DFT results

Task: estimate the DFT-r2SCAN result for GdIr2 in Fd-3m.
Answer: bulk modulus 209 GPa